DFT results

cubic LiTaOsSn (F4̄3m) was studied in optB88-vdW, where its mean atomic volume equals 16.1 Å3/atom.
Ca3MgS4 (Cmmm) was studied in HSE06 hybrid DFT, where its mean atomic volume equals 21.7 Å3/atom.